According to LC-ωPBE-D3(BJ)/SMD//B3LYP-D4, the aqueous cleavage of the Si-Si bond of Si(OH)F-Si on an edge of a ten-atom cage cut from silicon and capped with H, as on a (100) face (a cluster model of silicon) by acid hydrolysis with H3O⁺ (3 further explicit waters, etchant at 1 mol/L, associative path) (remark: this method missed its lab check; probably too high, as the hydronium must stay beside the bond) has a free energy of the pre-reaction complex with respect to the isolated reactants at 25 °C of 28.9 kJ/mol, a Gibbs energy of activation Δ‡G for TS1 measured from the isolated reactants (formation of the Si-O bond, 25 °C) of 71.1 kJ/mol, a relative free energy ΔG of the adduct IM1 at 25 °C (separated reactants taken as zero) of 61.1 kJ/mol, a Gibbs energy ΔG of the 2nd intermediate (addition complex) relative to the infinitely separated reactants at 25 °C of 101.1 kJ/mol, a Gibbs energy of the third transition state relative to the separated reactants, Si-Si breaks, 25 °C of 141.2 kJ/mol and a G_rel of intermediate 3 (bond cleaved, new substituent on the central atom, 25 °C, zero at isolated reactants) of 132.8 kJ/mol.
According to LC-ωPBE-D3(BJ)/SMD//B3LYP-D4, Si–O bond cleavage in SiF3-OSi(OH)3 (a cluster model of SiO2) by OH⁻ in aqueous solution (2 further explicit waters, etchant at 1 mol/L, associative path) (remark: this method missed its lab check) has a free energy of the pre-reaction complex with respect to the isolated reactants at 25 °C of -29.8 kJ/mol, a ΔG_TS1 referenced to the separate reactants (Si–O bond making and H transfer, T = 25 °C) of -16.5 kJ/mol, a relative free energy ΔG of the adduct IM1 at 25 °C (separated reactants taken as zero) of -96.3 kJ/mol, a Gibbs energy ΔG of the 2nd intermediate (addition complex) relative to the infinitely separated reactants at 25 °C of -59.8 kJ/mol, a ΔG of TS3 vs. separated reactants (Si-O bond breaking, 2 H transfers, 25 °C) of -26.7 kJ/mol and a ΔG(separated reactants → product complex) at 25 °C of -89.9 kJ/mol.
At the r2SCAN-D4/SMD//B3LYP-D4 level, neutral Ge–Si bond hydrolysis in GeH2(SiH3)–SiH3 (SiGe cluster model) in water (no further explicit waters, etchant at 1 mol/L, direct path with no adduct) (remark: this method missed its lab check) shows a free energy of the pre-reaction complex with respect to the isolated reactants at 25 °C of 10.0 kJ/mol, a transition-state free energy relative to infinitely separated reactants at 25 °C (Ge–O bond forms as Ge–Si bond breaks, with H transfer) of 210.3 kJ/mol and a ΔG(separated reactants → product complex) at 25 °C of 26.4 kJ/mol.
According to ωB97M-V/C-PCM//B3LYP-D4, the aqueous Zn–Te oxidation reaction between Br2 and the Zn(OH)(H2O)2–TeH molecular cluster model of ZnTe (3 further explicit waters, etchant at 1 mol/L, multistep oxidation) (remark: this method missed its lab check; includes the metal's uptake of water; the metal may hold too few waters) has a free energy of the pre-reaction complex with respect to the isolated reactants at 25 °C of -3.4 kJ/mol, a Gibbs energy of activation Δ‡G for TS1 measured from the isolated reactants (formation of the Te-Br bond, 25 °C) of 0.6 kJ/mol, a Gibbs energy of the first intermediate relative to the separated reactants, with the bond whole and no new group other than water on the metal, 25 °C of -84.1 kJ/mol, a second-intermediate Gibbs free energy relative to the reactant asymptote, with the bond whole and no new group other than water on the metal after the oxidant has split, 25 °C of -112.3 kJ/mol and a Gibbs energy of the third intermediate relative to the separated reactants (with the bond whole and no new group other than water on the metal after the oxidant has split, 25 °C) of -164.2 kJ/mol.
At the ωB97M-V/SMD//B3LYP-D4 level, aqueous-phase rupture of the Si–O linkage by H2O in gallium silicate modeled as the cluster SiF3-OGa(OH)2(H2O) (3 further explicit waters, in pure water, associative path) (remark: this method missed its lab check; includes the metal's uptake of water; the metal may hold too few waters; forms with a further bridge, which can be much lower, were left out) shows a free energy of the pre-reaction complex with respect to the isolated reactants at 25 °C of -15.0 kJ/mol, a ΔG_TS1 referenced to the separate reactants (Si–O bond making and H transfer, T = 25 °C) of 13.1 kJ/mol, a relative free energy ΔG of the adduct IM1 at 25 °C (separated reactants taken as zero) of -8.7 kJ/mol, a G_rel of the 2nd TS (H transfer, 25 °C, reference: reactants at infinite separation) of 11.6 kJ/mol, a Gibbs energy ΔG of the 2nd intermediate (addition complex) relative to the infinitely separated reactants at 25 °C of -7.6 kJ/mol and a free energy of the third transition state (Si-O bond breaking) with respect to the isolated reactants at 25 °C of 23.0 kJ/mol.
At the r2SCAN-D4/SMD//B3LYP-D4 level, the Si(CH3)3-NHSiH3 + HF2⁻ + NH4⁺ reaction (aqueous, Si-N cleavage, SiCN cluster model) (3 further explicit waters, etchant at 1 mol/L, its parts already together, direct path with no adduct) (remark: this method missed its lab check) shows a free energy of the pre-reaction complex with respect to the isolated reactants at 25 °C of 22.8 kJ/mol, a ΔG_TS vs. isolated reactants (Si–F formation + Si–N scission, T = 25 °C) of 62.3 kJ/mol and a ΔG(separated reactants → product complex) at 25 °C of -11.8 kJ/mol.
At the PBE0-D3(BJ)/SMD//B3LYP-D4 level, Si–Si bond rupture in aqueous medium with F⁻ as the etching species (silicon represented by the cluster Si(SiH3)(OH)2–SiH3) (no further explicit waters, etchant at 1 mol/L, associative path) (remark: this method missed its lab check; with so few waters the separated reactants lie too high, so the etchant seems too reactive) shows a free energy of the pre-reaction complex with respect to the isolated reactants at 25 °C of -44.8 kJ/mol, a Gibbs energy of activation Δ‡G for TS1 measured from the isolated reactants (formation of the Si-F bond, 25 °C) of -19.3 kJ/mol, a relative free energy ΔG of the adduct IM1 at 25 °C (separated reactants taken as zero) of -48.6 kJ/mol, a relative Gibbs energy of TS2 (Si-Si cleavage, 25 °C, separated reactants = 0) of -42.0 kJ/mol, a free energy of intermediate 2, with the bond cleaved and a new group on the centre, relative to the isolated reactants at 25 °C of -52.2 kJ/mol and a Gibbs free energy of TS3 (H transfer) relative to the separated reactants at 25 °C of -51.0 kJ/mol.
According to ωB97M-V/C-PCM//B3LYP-D4, the aqueous cleavage of the Si-N bond of Si(OH)3-NHSiH3 (a cluster model of silicon nitride) by HF (4 further explicit waters, etchant at 1 mol/L, associative path) (remark: this method missed its lab check) has a free energy of the pre-reaction complex with respect to the isolated reactants at 25 °C of 20.3 kJ/mol, a Gibbs energy of activation Δ‡G for TS1 measured from the isolated reactants (formation of the Si-F bond, 25 °C) of 53.4 kJ/mol, a Gibbs energy of the addition intermediate at 25 °C measured from the isolated reactants of -7.5 kJ/mol, a Gibbs free energy of TS2 (Si–N bond cleavage) relative to the separated reactants at 25 °C of 1.2 kJ/mol and a ΔG(separated reactants → product complex) at 25 °C of -35.5 kJ/mol.
According to PBE0-D3(BJ)/SMD//B3LYP-D4, Ti-N bond breaking by aqueous HCl etchant on surface-oxidized Ti nitride (surface cluster model Ti(OH)3-NHTi(OH)3) (3 further explicit waters, etchant at 1 mol/L, its parts already together, a path on which the metal first binds the new group) (remark: this method missed its lab check; includes the metal's uptake of water; the metal may hold too few waters; forms with a further bridge, which can be much lower, were left out) has a free energy of the pre-reaction complex with respect to the isolated reactants at 25 °C of -47.8 kJ/mol.
According to ωB97M-V/SMD//B3LYP-D4, the aqueous cleavage of the Si-O bond of Si(OH)2F-OSiH3 (a cluster model of SiO2) by HF (6 further explicit waters, etchant at 1 mol/L, associative path) (remark: this method missed its lab check) has a free energy of the pre-reaction complex with respect to the isolated reactants at 25 °C of 17.4 kJ/mol, a Gibbs energy of activation Δ‡G for TS1 measured from the isolated reactants (formation of the Si-F bond, 25 °C) of 33.4 kJ/mol, a relative free energy ΔG of the adduct IM1 at 25 °C (separated reactants taken as zero) of 15.3 kJ/mol, a G_rel of the 2nd TS (H transfer, 25 °C, reference: reactants at infinite separation) of 33.9 kJ/mol, a Gibbs energy ΔG of the 2nd intermediate (addition complex) relative to the infinitely separated reactants at 25 °C of 30.9 kJ/mol and a free energy of the third transition state (Si-O bond breaking) with respect to the isolated reactants at 25 °C of 33.0 kJ/mol.
According to PBE0-D3(BJ)/SMD//B3LYP-D4, the aqueous cleavage of the Si-O bond of Si(OH)2F-OH by F⁻ with NH4⁺ (3 further explicit waters, etchant at 1 mol/L, its parts already together, associative path) (remark: this method missed its lab check) has a free energy of the pre-reaction complex with respect to the isolated reactants at 25 °C of -4.2 kJ/mol, a Gibbs energy of activation Δ‡G for TS1 measured from the isolated reactants (formation of the Si-F bond, 25 °C) of 25.3 kJ/mol, a relative free energy ΔG of the adduct IM1 at 25 °C (separated reactants taken as zero) of 1.5 kJ/mol, a free energy of the third transition state (Si-O bond breaking with hydrogen transfer) with respect to the isolated reactants at 25 °C of 49.5 kJ/mol and a ΔG(separated reactants → product complex) at 25 °C of 8.6 kJ/mol.
At the PBE0-D3(BJ)/SMD//B3LYP-D4 level, Ti-N bond breaking by aqueous HCl etchant on surface-oxidized Ti nitride (surface cluster model TiF3-NHTi(OH)3) (3 further explicit waters, etchant at 1 mol/L, its parts already together, a path on which the metal first binds the new group) (remark: this method missed its lab check; includes the metal's uptake of water; the metal may hold too few waters; forms with a further bridge, which can be much lower, were left out) shows a free energy of the pre-reaction complex with respect to the isolated reactants at 25 °C of -73.4 kJ/mol, a Gibbs energy of activation Δ‡G for TS1 measured from the isolated reactants (formation of the Ti-Cl bond, 25 °C) of -41.9 kJ/mol, a free energy at 25 °C of the intermediate with the bond unbroken and a new non-aqua ligand on the metal centre, relative to the isolated reactants of -76.5 kJ/mol, a Gibbs free energy of TS2 (Ti–N bond cleavage) relative to the separated reactants at 25 °C of -34.9 kJ/mol and a ΔG(separated reactants → product complex) at 25 °C of -132.6 kJ/mol.
At the PBE0-D3(BJ)/SMD//B3LYP-D4 level, the aqueous cleavage of the Si-Si bond of SiH(OH)-Si on an edge of a ten-atom silicon cage capped with H, as on a (100) face (a cluster model of silicon), by HF with H3O⁺ (3 further explicit waters, etchant at 1 mol/L, its parts already together, associative path) (remark: this method missed its lab check) shows a free energy of the pre-reaction complex with respect to the isolated reactants at 25 °C of 14.4 kJ/mol, a ΔG_TS1 referenced to the separate reactants (Si–F bond making and H transfer, T = 25 °C) of 74.8 kJ/mol, a Gibbs energy of the addition intermediate at 25 °C measured from the isolated reactants of 70.0 kJ/mol, a ΔG‡ of TS2 for Si–Si scission with 2 H transfers at 25 °C, measured from the separated reactants of 102.7 kJ/mol and a ΔG(separated reactants → product complex) at 25 °C of -50.7 kJ/mol.
At the PBE0-D3(BJ)/SMD//B3LYP-D4 level, Si–O bond cleavage in Si(OSiH3)(OH)2-OSiH3 (a cluster model of SiO2) by OH⁻ in aqueous solution (4 further explicit waters, etchant at 1 mol/L, associative path) (remark: this method missed its lab check) shows a free energy of the pre-reaction complex with respect to the isolated reactants at 25 °C of -23.9 kJ/mol, a ΔG_TS1 referenced to the separate reactants (Si–O bond making and H transfer, T = 25 °C) of 47.5 kJ/mol, a Gibbs energy of the addition intermediate at 25 °C measured from the isolated reactants of 6.1 kJ/mol, a Gibbs free energy of TS2 (Si–O bond cleavage) relative to the separated reactants at 25 °C of 29.7 kJ/mol and a ΔG(separated reactants → product complex) at 25 °C of -20.8 kJ/mol.
According to LC-ωPBE-D3(BJ)/SMD//B3LYP-D4, the aqueous cleavage of the Si-Si bond of Si(SiH3)F2-SiH3 (a cluster model of silicon) by HF2⁻ (no further explicit waters, etchant at 1 mol/L, associative path) (remark: this method missed its lab check; with so few waters the separated reactants lie too high, so the etchant seems too reactive) has a free energy of the pre-reaction complex with respect to the isolated reactants at 25 °C of 26.4 kJ/mol, a Gibbs energy of the addition intermediate at 25 °C measured from the isolated reactants of -7.5 kJ/mol, a G_rel(TS2) for Si-Si scission and H transfer (T = 25 °C, isolated reactants = 0) of 66.2 kJ/mol and a ΔG(separated reactants → product complex) at 25 °C of -139.5 kJ/mol.
At the ωB97M-V/C-PCM//B3LYP-D4 level, the aqueous cleavage of the Sn-O bond of Sn(CH3)2(OH)-OSn(OH)2CH3 (a cluster model of a tin-oxo resist) by OH⁻ (3 further explicit waters, etchant at 1 mol/L, hydrolysis) (remark: this method missed its lab check; includes the metal's uptake of water; the metal may hold too few waters; forms with a further bridge, which can be much lower, were left out) shows a free energy of the pre-reaction complex with respect to the isolated reactants at 25 °C of -45.3 kJ/mol and a ΔG(separated reactants → product complex) at 25 °C of -32.0 kJ/mol.